Simulation summary

## rhombohedral LiNbO3 [R3c, rhombohedral], Zn on the Nb site, optimal growth conditions for doping, Zn at -2.19 eV and Nb at -7.72 eV on a chemical-potential scale where the pure elements are 0
r2SCAN with HSE06 band edges results
remark: not checked against measurements
ΔE_f(q = +3) with the Fermi energy at the VBM: 0.87 eV
ΔE_f(q = +2) with the Fermi energy at the VBM: 1.39 eV
ΔE_f(q = +1) with the Fermi energy at the VBM: 2.93 eV
ΔE_f(q = 0) with the Fermi energy at the VBM: 4.81 eV
ΔE_f(q = -1) with the Fermi energy at the VBM: 6.84 eV
ΔE_f(q = -3) with the Fermi energy at the VBM: 9.80 eV

## bare α-MoO3(010), ligand transfer O* + SOCl2 → O-SOCl* + Cl*, which hands Cl to a top Mo atom (originally bonded to 6 O), 1.29 nm² cell
r2SCAN+rVV10 results
remark: the slab may be too thin
difference in zero-point energy between the transition state and the adsorbed state (TS minus adsorbed): 0.00 eV
zero-point vibrational energy correction to the TS energy, with separated reactants as the zero of energy: 0.01 eV
ZPVE correction to the adsorption energy before reaction: 0.01 eV
zero-point vibrational energy correction to the reaction energy, separated reactants to product: 0.03 eV

## dissociative attachment process e + SiClBrI → Br + SiClI⁻ in the gas phase
ωB97M-V//ωB97X-D3(BJ) results
remark: not checked against measurements
minimum energy thermochemically required for the reaction at 0 K: 0.61 eV

## PtAl [P213], free-standing 1.46 nm diameter [111] nanowire, 98 atoms per repeat, as Al49Pt49, 300 K, current along the wire
PBEsol on rescaled r2SCAN geometries results
remark: not checked against measurements; the k-mesh may miscount a channel
ballistic conductance G_b: 6.73 G₀
ballistic conductance per unit area: 0.311 ×10¹⁵ S/m²
ballistic conductance per area normalized to the bulk value: 1.49
ratio of electrical conductivity to that of the bulk for a common constant relaxation time: 0.788

## CuAu-I ordered In0.5Ga0.5As, pair made of a vacant As site and a vacant Ga site, In and Ga in alternate (001) planes (the real alloy is mostly random), charge 0, atom: Ga with 3 As at 2.41 Å, 3.1 Å from the defect
PBEsol ΔSCF on r2SCAN geometries results
remark: such values missed their lab check, which had only other elements; one k-point can split like atoms by about 0.3 eV
Ga 2p core-level binding energy shift from the defect-free crystal: 0.36 eV

## the gas-phase dissociation AcOtBu⁺ → CH3C(O)OC(CH3)2 + CH3⁺, parent molecule: tert-butyl acetate
ωB97M-V//ωB97X-D3(BJ) results
remark: not checked against measurements
ΔE_diss(0 K): 3.97 eV

## Si(100)-(2×1), with one OH and one H on each dimer, and every OH on the same side of the row, then modified (OH replaced by Cl: 3.4 per nm²), recoil ejection of Cl from the surface, kick along the outward normal to the Cl atom, which has 1 Cl-Si bond to the surface and is outermost, 1.18 nm² cell at 0 K
PBEsol on r2SCAN geometries results
remark: the same calculation in r2SCAN missed its lab check on differences between elements' cohesive energies
neutral Cl removal energy at frozen geometry: 4.38 eV

## isolated neutral C–Re diatomic system, lowest state found, impact parameter b = 0, vs. E_cm
scalar-relativistic PBE0 results
remark: not checked against measurements; lacks spin-orbit coupling, which matters here
closest-approach distance at 1 eV: 1.305 Å
closest-approach distance at 3 eV: 1.269 Å
closest-approach distance at 10 eV: 1.179 Å
closest-approach distance at 30 eV: 1.038 Å
closest-approach distance at 100 eV: 0.838 Å

## gas-phase dissociation SiMe3(NHMe) → SiMe2(NHMe) + CH3
B2GP-PLYP-D3(BJ)//ωB97X-D3(BJ) results
remark: not checked against measurements
0 K bond dissociation energy: 3.79 eV

## gas-phase dissociative electron attachment e⁻ + TiMeF3 → TiF3⁻ + CH3
r2SCAN-D4//ωB97X-D3(BJ) results
remark: not checked against measurements
minimum energy thermochemically required for the reaction at 0 K: 1.67 eV

## a-In-Zn-O (In:Zn = 1:2) containing an H_i defect, charge -1, with H bonded to Zn at 1.87 Å, In at 1.92 Å, Zn at 1.93 Å, and 2.52 Å from the nearest O
DFT (r2SCAN) results
remark: a learned potential made the glass; this method's wavenumbers just missed their lab check
top harmonic frequency among the H vibrations: 1293 cm⁻¹
Bader net charge on hydrogen: -0.47 e

## the gas-phase reaction B(OEt)3 → B(OH)(OEt)2 + C2H4
ωB97M(2)//PBE0-D3(BJ) results
remark: not checked against measurements
enthalpy of activation at 298 K (one step): 274.7 kJ/mol